crystal & functional & energy referenced to the starting point [eV] \\
\hline
Si: silicon with 3 As added and 4 Si removed, in charge state +1, structure 2d8283 & PBEsol & -0.68 \\